Calculated properties

We ran LDA on I replacing S (3-fold site) in monoclinic LaCuS<sub>2</sub> (lanthanum copper sulfide) [No. 14] (1 in every 16 substituted) (remark: doubtful: it includes the strain energy of another functional's geometry) and found that its substitution energy E<sub>sub</sub> is 1.6 eV.
When a neutral native Ga interstitial in tetragonal GaAl<sub>3</sub>As<sub>2</sub>Sb<sub>2</sub> [No. 115] (32-atom cell, μ<sub>i</sub> = μ<sub>i</sub>(pure element)) is calculated with PBEsol, the formation energy is 1.8 eV.
When a neutral Pd vacancy (site 4 of 4) in Pd13Tl9 [P-3m1] (44-atom cell) is calculated with LDA, the density of states within about 0.4 eV of the Fermi energy is 0.381 states/eV per atom.
When hexagonal intermetallic Nb<sub>2</sub>Mn<sub>3</sub>Rh [No. 194] is calculated with LDA, the density of states within about 0.4 eV of the Fermi energy is 1.110 states/eV per atom.
We ran HISS on Pb substituting for Ge in LaPtGeSi [P21/m] (1 in 8) and found that its density of states within about 0.4 eV of the Fermi energy is 0.282 states/eV per atom.
We ran r2SCAN+SOC on monoclinic intermetallic Mg<sub>4</sub>Ag<sub>4</sub>Zn<sub>7</sub>Ga [No. 5] (dopants on mutually distant sites) and found that its density of states within about 0.4 eV of the Fermi energy is 0.280 states/eV per atom.
We ran r2SCAN on a (10-10) slab of rhombohedral intermetallic Sc<sub>4</sub>RuCu<sub>2</sub>Ga [No. 166] (6.6 Å thick film) and found that its mean nearest-neighbor separation is 2.646 angstrom, its distance between the top and bottom atomic planes of the slab is 5.473 angstrom and its smallest interatomic separation is 2.495 angstrom.
When Zr replacing Y (10-fold site) in rhombohedral intermetallic Y<sub>3</sub>Pd<sub>2</sub> [No. 148] (1 in every 18 substituted) is calculated with PBEsol, the density of states within about 0.4 eV of the Fermi energy is 1.020 states/eV per atom.
When NaReO4 [I41/a] is calculated with AM05, the E<sub>form</sub> is -1.8 eV/atom. Experimentally, it has a formation enthalpy of -249.4 kcal/mol (298 K).
We ran HSE06 on Cd replacing Zn in tetragonal intermetallic ZrCo<sub>2</sub>Zn [No. 123] (1 in every 8 substituted) and found that its substitution energy E<sub>sub</sub> is 0.9 eV.
We ran LDA on a film, in (110) orientation, of PbZrF<sub>6</sub> (lead zirconium fluoride) (about 9 Å thick, with hydrogen in place of the outermost fluorine) and found that its ionisation energy is 6.0 eV.
When a neutral N vacancy defect in tetragonal NaTaN<sub>2</sub> (sodium tantalum nitride) [No. 122] (32-atom cell, μ<sub>i</sub> = μ<sub>i</sub>(pure element)) is calculated with PBEsol, the formation energy is 3.9 eV.
When monoclinic NbSn<sub>3</sub>S<sub>8</sub> (niobium tin sulfide) [No. 10] is calculated with rVV10, the volume is 23 A^3/atom.
We ran PBEsol on orthorhombic intermetallic Fe<sub>5</sub>CoPt<sub>4</sub> [No. 47] and found that its density of states within about 0.2 eV of the Fermi energy is 0.802 states/eV per atom, its spin polarisation near the Fermi level is -42.18 %, its Hill shear modulus is 89.23 GPa, its Young's modulus (Voigt–Reuss–Hill average) is 236.6 GPa, its largest atomic spin magnetic moment is 2.888 μB and its ν<sub>H</sub> is 0.326.
When a neutral P vacancy (site 2 of 4) in InAl5P4As2 [Pm] (24-atom cell) is calculated with r2SCAN, the avg. 1NN radial relaxation around the defect (+ outward, − inward) is -0.105 angstrom and the largest displacement of a host atom is 0.445 angstrom.
When Hf substituting for Zr in ZrSn2O6 [P-31m] (1 in 6) is calculated with r2SCAN, the lattice parameter along the a axis is 5.265 angstrom, the lattice parameter c is 4.574 angstrom, the mean dopant-site bond length (CN = 6) is 2.117 angstrom and the volume change per atom is -0.184 %.
We ran OFR2 on a neutral Ti vacancy defect in tetragonal intermetallic Ti<sub>4</sub>Nb<sub>4</sub>Rh [No. 139] (simulation box of 27 atoms) and found that its density of states within about 0.4 eV of the Fermi energy is 1.301 states/eV per atom.
When Pb replacing Ga (11-fold site) in hexagonal intermetallic Ti<sub>2</sub>RhGa<sub>3</sub> [No. 194] (1 in every 18 substituted) is calculated with r2SCAN, the lattice parameter along the a axis is 4.331 angstrom, the lattice parameter c is 11.49 angstrom, the mean dopant-site bond length (CN = 11) is 2.905 angstrom and the volume change per atom is 2.062 %.
We ran PBEsol on a (100) slab of monoclinic TaIrO<sub>4</sub> (tantalum iridium oxide) [No. 12] (17.8 Å thick film) and found that its surface energy σ is 1.6 J/m².
We ran TASK on a sheet of ZrTiSnS6 [R3] (2 layers) (remark: doubtful: the cells may differ in a second way, such as a distortion that only some of them made, so their differences needn't come from the stated change) and found that its ionisation energy is 7.0 eV.
We ran HSE06 on the (110) surface of PdCuZnAl [P4mm] (6.4 Å film) (remark: doubtful) and found that its density of states within about 0.2 eV of the Fermi energy is 0.316 states/eV per atom.
When the (110) surface of Fe2IrAl3 [P4/mmm] (4.1 Å film) is calculated with r2SCAN, the surface energy σ is 1.6 J/m².
We ran r2SCAN on a neutral native Ti interstitial in rhombohedral HfTi<sub>5</sub>AlC<sub>3</sub> (hafnium titanium aluminum carbide) [No. 160] (simulation box of 40 atoms) and found that its largest displacement of a host atom is 0.292 angstrom.
We ran GFN1-xTB (tight binding) on Bi replacing Ca in orthorhombic CaTi<sub>2</sub>O<sub>4</sub> (calcium titanium oxide) [No. 63] (1 in every 6 substituted) and found that its density of states within about 0.4 eV of the Fermi energy is 0.981 states/eV per atom.